DFT results

| Formula | Symmetry | System | Method | Remark | Binding energy (positive for attraction) [eV] |
|---|---|---|---|---|---|
| cubic Cu | Fm-3m | B-O interstitial pair, 108-site supercell, B–O distance 2.81 Å, 2 shared host neighbors, B coordinated by 6 Cu and O by 6 Cu | RPBE on rescaled r2SCAN geometries | not checked against measurements; the lone B has another site of nearly the same energy | -0.104 |